CH3CH2I(ads) → C2H5(ads) + I(ads) on Mo(110) at a Cl precoverage of 8.9 nm⁻² (slab cell with a surface area of 1.12 nm²) was studied in RPBE//rev-vdW-DF2 (remark: the barrier may be too high, as the path starts above the reactants' lowest state; the saddle is mainly another motion than the bond's breaking), where its TS energy vs. gas-phase reactant equals 2.88 eV.
Within optB88-vdW//rev-vdW-DF2, the reaction HCOOH* → COOH* + H* on Ru(10-15) precovered with 1.2 chd per nm² (1.69 nm² cell, chd: 1,3-cyclohexadiene) (remark: the same calculation in rev-vdW-DF2 missed its lab check on clean surfaces' barriers; any barrier to entering the layer is left out; the saddle is mainly another motion than the bond's breaking) is found to have a TS energy vs. gas-phase reactant of -0.97 eV.
Within rev-vdW-DF2, *BH2OC(CF3)(CHC(CF3)(O)) dissociation to *hfac + *BH2 on Rh(100) (hfac: hexafluoroacetylacetonate) (remark: this method missed its lab check) is found to have a TS energy vs. gas-phase reactant of -1.95 eV.
the reaction Ir(Me-amd)(CO)2* → Ir(CO)2* + Me-amd* on Ir(111) precovered with 7.4 Si per nm² (1.61 nm² cell, Me-amd: N,N'-dimethylacetamidinate) was studied in r2SCAN+rVV10//rev-vdW-DF2 (remark: the same calculation in rev-vdW-DF2 missed its lab check on clean surfaces' barriers; the barrier may be far too high, as the path may not begin at the reactant's lowest pose; the path may rise further; only an estimate, as no saddle converged), where its TS energy vs. gas-phase reactant equals -2.11 eV.